Relaxed structures from a DFT study of Sn on Zn's site near the interface of amorphous Al2O3 on amorphous InGaZn4O7

They can include metastable forms and reference structures, such as a clean host or a free molecule. Learned potentials proposed many of the starting structures, and made any amorphous part.

A periodic cell (Al104Ga22In22O310SnZn87, charge +1, net moment 1 μB), relaxed in HSE06:
546
Lattice="11 11 0 -11 11 0 0 0 25.5228" pbc="T T T"
Zn 3.546 4.391 0.022
Al -7.401 12.348 0.028
Al 3.649 12.348 0.021
Zn 3.568 15.394 0.032
Zn 0.627 12.3 0.116
Zn 0.544 1.34 0.187
O -2.43 7.765 0.164
O -5.506 14.851 0.158
O 5.513 14.881 0.156
O -2.438 18.768 0.161
Al -0.316 4.59 0.323
Zn 2.256 6.957 0.333
Zn -5.932 8.588 0.334
Al -0.276 15.585 0.317
Zn -0.469 7.913 0.421
Zn 5.103 8.634 0.368
Zn 2.23 17.983 0.365
Zn -0.477 18.921 0.431
O -3.969 9.738 0.55
Ga -4.4 11.468 0.457
Ga 6.659 11.498 0.497
O 7.007 9.726 0.568
In -3.435 16.89 0.641
In -3.424 5.829 0.655
O -7.804 8.844 0.76
O 3.212 8.809 0.752
Sn -2.338 13.435 1.319
O 2.996 5.608 1.423
O -4.991 7.214 1.409
O 6.009 7.204 1.447
Zn 8.627 13.291 1.416
O 3.001 16.621 1.416
O -7.028 12.849 1.69
O 3.98 12.854 1.683
O -0.56 1.557 1.836
O -0.462 12.452 1.807
O -3.23 3.975 2.048
O -4.035 12.407 2.018
O -0.139 4.486 2.106
O 0.858 7.612 2.095
In -3.251 8.456 2.1
In 7.76 8.471 2.115
O 6.881 12.36 2.104
O -3.374 15.111 2.078
O -0.097 15.46 2.096
O 0.88 18.605 2.083
In -5.401 14.23 2.296
In 5.723 14.195 2.255
Zn 4.451 6.519 2.399
Zn 4.463 17.53 2.379
O -2.375 6.581 2.54
O -2.29 17.61 2.539
Zn 1.348 5.716 2.554
Zn -8.629 8.917 2.609
Zn 2.386 8.892 2.591
Zn 1.378 16.707 2.578
Zn -0.191 10.811 2.837
Zn 10.748 10.908 2.825
O -1.456 20.379 2.942
O -1.46 9.347 2.952
O -9.299 10.7 3.025
O 1.737 10.669 3.001
Ga 3.082 11.953 3.042
Ga -7.946 11.976 3.068
Zn 0.325 2.811 3.151
Zn 0.374 13.794 3.167
O 4.882 15.881 3.296
O 4.761 4.866 3.379
Zn -0.501 18.71 3.533
In -2.088 4.825 3.631
Zn -0.503 7.693 3.556
O -7.194 7.934 3.615
O 3.787 7.913 3.63
O -4.036 9.634 3.601
O 6.956 9.575 3.642
In -2.057 15.883 3.681
O 2.182 2.48 3.787
O 4.427 11.015 3.848
O -6.556 11.087 3.847
O 2.205 13.442 3.791
Zn -4.627 11.673 3.872
Zn 6.319 11.651 3.856
O -5.189 13.547 4.303
Zn -5.687 8.95 4.427
O 5.539 13.552 4.362
O 1.981 16.464 4.443
O 1.875 5.516 4.46
Zn 5.277 8.952 4.455
Ga -2.343 10.002 4.59
Ga 8.636 10.012 4.589
In 3.462 14.856 4.629
O -0.807 3.406 4.682
In 3.283 3.938 4.746
O -0.786 14.422 4.652
Zn -5.245 5.719 4.831
O -0.707 11.157 4.785
O 10.266 11.159 4.798
O 0.885 8.384 4.891
Zn -5.284 16.7 4.872
O 0.918 19.375 4.863
O -1.081 6.313 5.021
O -1.007 17.304 5.03
Zn 2.577 7.36 5.086
Zn 2.614 18.33 5.073
O -3.43 5.01 5.288
Zn -10.039 10.3 5.309
O -3.426 16.07 5.295
Zn 0.965 10.304 5.357
O -3.289 11.401 5.389
O 7.665 11.421 5.363
O -4.652 7.377 5.536
O 6.295 7.369 5.576
Zn -6.738 11.453 5.739
Zn 4.268 11.493 5.726
In 0.408 15.834 5.737
O -2.088 19.612 5.75
In 0.316 4.848 5.759
O -2.087 8.631 5.782
Ga -2.886 6.865 5.906
Zn 9.41 12.542 5.946
Ga -2.926 17.891 5.934
Zn -1.576 12.506 5.973
O -6.363 15.577 6.113
O 4.643 15.649 6.087
O -5.892 9.739 6.185
O 5.066 9.751 6.217
O -8.589 11.234 6.211
O 2.426 11.241 6.226
In -4.519 14.212 6.187
In 6.448 14.226 6.191
O 1.8 3.61 6.649
In -0.292 7.933 6.633
In -0.281 18.907 6.593
O 1.811 14.593 6.687
O 3.24 18.747 6.849
O 3.235 7.737 6.855
Zn -4.359 10.799 6.924
Zn 6.623 10.806 6.922
O -5.618 12.461 7.002
O 5.378 12.467 7.031
Zn 1.529 1.668 7.052
Zn 1.538 12.674 7.062
Zn -5.679 8.137 7.23
O -2.786 13.466 7.16
O 8.189 13.463 7.151
Zn 5.322 8.145 7.26
O 0.545 6.162 7.433
O 0.73 9.509 7.444
O 0.565 17.157 7.432
O 0.704 20.499 7.425
Zn -8.244 9.593 7.468
Zn 2.805 9.602 7.457
O -0.293 1.485 7.597
O -0.285 12.471 7.609
O -2.258 6.926 7.727
O -2.265 17.934 7.732
Zn 4.701 5.102 7.999
Zn 4.688 16.122 7.977
Zn 2.328 6.793 8.244
O -4.719 15.049 8.188
O 6.256 15.05 8.197
Zn 2.333 17.789 8.236
O 6.761 9.635 8.45
Ga 1.972 3.85 8.523
O -5.395 6.765 8.533
O 5.601 6.753 8.549
O -4.239 9.648 8.461
Ga 1.978 14.847 8.543
Zn -1.296 2.864 8.559
Zn -6.746 12.196 8.572
Zn 4.245 12.195 8.593
Zn -1.274 13.868 8.568
Zn 0.033 21.838 8.646
Zn 0.049 10.837 8.669
Zn -3.691 5.633 8.849
Zn -3.981 13.382 8.82
Zn 6.998 13.377 8.813
O -7.166 10.318 8.919
O 3.845 10.312 8.944
O -8.434 13.136 8.873
O 2.567 13.133 8.911
Zn -3.679 16.638 8.856
Zn -0.754 5.724 8.986
Zn -0.74 16.724 8.978
O 3.116 5.133 9.112
O 3.122 16.136 9.124
In -2.674 8.524 9.157
In 8.332 8.525 9.167
O 0.401 4.013 9.421
O -2.21 4.474 9.351
O 0.404 15.013 9.438
O -2.201 15.477 9.357
O -1.487 10.131 9.706
O 9.512 10.138 9.701
O 2.338 18.769 9.839
O 2.342 7.76 9.853
O -5.304 12.414 9.93
O 5.695 12.409 9.944
Zn 5.704 10.243 10.1
Zn -5.293 10.252 10.102
O -2.423 13.05 10.09
O 8.566 13.049 10.085
O -9.823 10.975 10.244
O -0.547 7.138 10.281
O 1.18 10.969 10.269
O -0.546 18.138 10.278
O -3.459 7.092 10.419
Zn -5.468 7.283 10.4
Zn 5.534 7.276 10.412
O -3.457 18.092 10.426
In -8.146 9.623 10.694
In 2.854 9.617 10.709
Ga -2.423 11.379 10.835
Ga 8.571 11.38 10.832
In -8.851 12.698 10.97
In 2.151 12.695 10.995
Ga -2.573 3.682 11.121
Ga 1.094 7.271 11.076
Ga -2.567 14.684 11.125
Ga 1.096 18.275 11.068
O -6.236 8.85 11.238
O 4.765 8.842 11.25
Zn 3.478 16.107 11.249
Zn 3.474 5.104 11.252
Zn 0.413 4.402 11.395
Zn -0.209 9.976 11.42
O -3.812 10.388 11.373
O 7.192 10.372 11.364
Ga -5.591 13.475 11.396
Ga 5.41 13.474 11.405
O -4.388 14.895 11.361
O 6.609 14.897 11.365
Zn 0.417 15.406 11.407
Zn -0.206 20.983 11.409
O -7.295 14.181 11.473
O 3.71 14.185 11.507
Zn -2.015 6.962 11.743
Zn -2.009 17.958 11.745
O -1.394 4.938 11.849
O -7.515 11.325 11.817
O 3.488 11.32 11.829
O -6.048 6.151 11.947
O -1.392 15.939 11.858
O 4.95 6.141 11.955
O 1.209 19.824 12.047
O 1.713 5.774 12.053
O 1.207 8.817 12.058
O 1.717 16.782 12.052
O 0.737 2.658 12.155
O -1.2 11.434 12.184
O 9.799 11.435 12.177
O 0.736 13.661 12.168
O -1.583 8.658 12.659
O -1.582 19.657 12.656
Zn -4.529 5.303 12.787
Zn -4.526 16.297 12.79
O -2.534 2.64 12.895
O -2.534 13.638 12.897
Zn -6.264 7.859 12.982
Zn 4.738 7.851 12.99
Zn -3.244 9.589 13.035
Zn 7.756 9.584 13.034
Ga -0.804 1.983 13.131
O -5.368 12.636 13.132
O 5.636 12.632 13.139
Ga -0.805 12.982 13.139
Al -6.881 11.539 13.418
Al 4.123 11.538 13.429
O -2.997 6.242 13.617
O -2.997 17.24 13.621
Zn 0.029 8.583 13.709
Zn 0.033 19.584 13.701
Zn -1.329 5.29 13.804
Zn -1.33 16.288 13.812
O 3.014 7.539 13.89
O 3.015 18.541 13.889
Al 2.017 6.076 14.042
Al 2.017 17.079 14.045
O -4.653 8.334 14.105
O 6.346 8.329 14.109
Ga -3.88 13.418 14.121
Ga 7.119 13.424 14.12
Zn -6.681 14.252 14.101
Zn 4.311 14.259 14.089
Zn 1.573 2.697 14.151
O 2.738 4.435 14.234
O 0.233 6.673 14.242
Zn 1.572 13.694 14.163
O 2.729 15.437 14.24
O 0.234 17.673 14.243
O -6.769 9.992 14.338
O 4.231 9.989 14.344
O -7.808 12.667 14.288
O 3.193 12.667 14.295
O -4.809 15.065 14.348
O 6.186 15.069 14.343
O 0.201 1.255 14.428
O -0.453 3.74 14.394
O 0.201 12.252 14.435
O -0.46 14.736 14.404
O -3.783 10.644 14.616
O 7.217 10.639 14.615
O 1.246 20.636 14.849
O 1.245 9.634 14.855
Al -3.434 7.319 14.978
Al -8.138 8.928 14.952
Al 2.862 8.926 14.954
Al -3.431 18.317 14.981
Al -5.206 9.766 15.253
Al 5.795 9.763 15.256
Al -10.627 11.009 15.566
Al 0.373 11.007 15.573
O -1.966 7.832 15.849
O -3.199 12.888 15.775
O 7.801 12.889 15.771
O -1.963 18.832 15.85
O 4.351 5.689 16.016
O 1.833 6.009 15.996
O -1.282 10.425 15.968
O 9.719 10.427 15.963
Al -2.87 11.181 15.989
Al 8.13 11.182 15.985
O 4.345 16.689 16.019
O 1.831 17.013 16.002
Al -0.234 3.78 16.111
Al 0.2 6.708 16.065
Al -0.238 14.779 16.12
Al -5.101 15.774 16.065
Al 5.894 15.775 16.061
Al 0.196 17.71 16.066
Al 2.968 4.439 16.152
O -4.19 6.375 16.232
O -6.405 14.244 16.171
O 4.591 14.245 16.168
Al 2.965 15.437 16.156
O -4.179 17.371 16.239
O 1.499 3.264 16.263
O 1.495 14.263 16.271
O -0.894 5.424 16.588
O -7.816 8.417 16.596
O 3.185 8.412 16.596
O -5.669 11.164 16.556
O 5.332 11.163 16.558
O -0.896 16.424 16.593
O -4.644 8.897 16.698
O 6.356 8.896 16.701
O -3.604 4.158 16.978
Al -1.269 8.964 16.969
O -3.605 15.155 16.986
Al -1.268 19.967 16.968
O 0.331 8.188 17.072
O -10.093 11.547 17.069
O 0.907 11.547 17.076
Al -6.157 12.78 17.119
Al 4.841 12.781 17.114
O 0.331 19.191 17.071
O -1.148 2.882 17.244
O -1.15 13.88 17.253
Al 3.509 6.493 17.405
Al 3.502 17.491 17.408
Al 1.619 2.007 17.532
Al -2.453 5.369 17.538
Al 1.619 13.006 17.541
Al -3.036 13.537 17.529
Al 7.964 13.54 17.522
Al -2.456 16.369 17.542
O -3.265 11.003 17.731
O 7.737 11.004 17.726
Al -4.586 7.454 17.791
Al 6.42 7.456 17.796
Al 1.923 8.649 17.832
Al 1.921 19.65 17.829
O 3.073 4.727 17.935
O -7.716 12.535 17.942
O 3.287 12.535 17.946
O 3.067 15.726 17.941
Al -4.922 10.239 17.969
Al 6.082 10.241 17.973
O -4.829 13.333 18.215
O 6.169 13.336 18.207
O -5.986 6.563 18.441
O 5.019 6.564 18.44
O -3.226 6.596 18.566
O 2.416 7.191 18.623
O -3.224 17.595 18.573
O 2.412 18.195 18.627
O -1.515 9.429 18.669
O -1.516 20.43 18.667
O -8.792 10.032 18.84
O 2.216 10.031 18.84
O 1.094 2.944 18.928
O 1.091 13.942 18.937
Al -0.804 3.076 19.095
O -1.835 4.576 19.093
O -5.018 8.82 19.076
O 5.995 8.82 19.079
O -2.21 12.893 19.091
O 8.791 12.897 19.08
Al -0.806 14.074 19.104
O -1.837 15.574 19.1
Al -2.063 11.133 19.234
Al 8.94 11.138 19.23
Al -7.682 11.337 19.243
Al 3.327 11.336 19.246
O -5.922 11.128 19.311
O 5.086 11.125 19.319
Al 2.51 4.182 19.483
Al 2.505 15.184 19.494
Al -5.258 14.095 19.725
Al 5.738 14.096 19.717
O -4.553 4.689 20.054
O 1.139 5.291 20.068
Al -2.823 5.624 20.144
Al -5.816 5.926 20.076
Al 5.19 5.93 20.076
O 0.733 8.406 20.148
Al -0.991 8.498 20.057
O -7.054 14.101 20.106
O 3.944 14.105 20.112
O -4.551 15.688 20.061
O 1.13 16.295 20.075
Al -2.823 16.625 20.149
Al -1 19.502 20.059
O 0.725 19.408 20.154
Al 2.028 6.954 20.327
O -0.323 11.247 20.262
O 10.67 11.249 20.26
Al 2.02 17.957 20.331
Al -9.827 10.143 20.417
Al 1.182 10.141 20.418
O -1.668 6.993 20.46
O -1.667 17.992 20.465
O 3.573 5.57 20.635
Al -5.963 8.632 20.558
Al 5.05 8.639 20.562
O -3.249 10.799 20.553
O 7.759 10.811 20.55
O 3.566 16.572 20.64
Al -4.906 11.331 20.83
Al 6.107 11.339 20.843
O -8.559 11.418 20.784
O 2.449 11.417 20.787
O -0.474 3.029 20.935
O -0.476 14.029 20.948
O -7.689 8.325 20.974
O 3.323 8.323 20.967
O 5.908 13.061 21.141
O -5.15 7.151 21.187
O 5.859 7.153 21.189
O -5.092 13.055 21.152
Al 0.568 4.356 21.413
Al 0.557 15.365 21.424
O -1.474 9.181 21.638
O -5.709 9.981 21.644
O -1.489 20.184 21.64
Al -0.26 1.429 21.657
O 5.309 9.982 21.653
Al -0.251 12.423 21.657
Al -6.752 13.625 21.842
Al 4.273 13.621 21.843
O 2.185 3.757 22.038
O -2.631 5.549 22.019
O 2.17 14.763 22.042
O -2.634 16.551 22.027
O 1.839 6.633 22.13
O 1.833 17.634 22.137
Al -1.972 7.293 22.181
Al -2.593 10.468 22.214
Al 8.41 10.495 22.216
Al -1.974 18.301 22.182
O -10.058 10.076 22.357
O 0.955 10.069 22.354
Al 3.278 5.329 22.496
O -1.777 12.127 22.495
O 9.236 12.132 22.519
Al 3.277 16.328 22.503
Al -8.662 11.32 22.572
Al 2.356 11.31 22.575
Al -8.023 8.058 22.74
Al 2.986 8.057 22.731
O -7.049 12.143 22.768
O 3.96 12.146 22.775
O -6.294 15.072 22.817
O 4.708 15.072 22.821
O 1.06 1.619 22.922
O 1.064 12.604 22.936
O -0.213 4.81 22.954
O -3.368 7.938 22.996
O 7.634 7.92 23.014
O -4.172 11.304 22.993
O 6.845 11.319 22.991
O -0.23 15.816 22.968
Al -5.025 7.211 23.071
Al 5.975 7.215 23.075
O -6.79 6.819 23.162
O 4.216 6.814 23.158
Al -2.046 4.584 23.333
O -0.564 7.489 23.265
Al -2.049 15.59 23.339
O -0.566 18.493 23.263
Al -0.374 9.302 23.358
Al -5.951 10.553 23.36
Al 5.079 10.562 23.373
Al -3.142 12.676 23.44
O -3.46 14.395 23.395
O 7.555 14.379 23.4
Al -0.388 20.307 23.36
O -7.748 9.84 23.473
O 3.273 9.83 23.463
Al 7.902 12.659 23.545
Al 0.818 6.354 23.64
Al 0.819 17.364 23.645
Al 1.628 3.263 23.758
Al 1.649 14.262 23.758
O -2.026 9.948 23.882
O 8.963 9.948 23.882
Al -4.982 15.22 24.005
Al 6.042 15.217 23.997
O 2.275 5.089 24.078
O -5.246 8.867 24.078
O 5.761 8.862 24.084
O 2.267 16.085 24.086
O -4.465 5.88 24.21
O 1.939 7.863 24.197
O -4.469 16.875 24.226
O 1.936 18.865 24.211
Al -3.288 8.884 24.538
Al 7.697 8.898 24.538
O -8.01 13.733 24.761
O 2.999 13.732 24.773
Al -8.887 9.571 24.989
Al 2.14 9.552 24.978
O 0.378 3.163 25.087
O -1.925 4.754 25.111
O 0.315 9.544 25.066
O -5.977 11.409 25.062
O 5.071 11.411 25.068
O 0.38 14.141 25.077
O 0.294 20.535 25.07
O -3.019 12.475 25.194
O -1.939 15.675 25.157
O 8.029 12.471 25.267
O 0.352 6.155 25.413
O 0.326 17.161 25.406
O -8.837 11.319 25.489
O 2.23 11.294 25.464
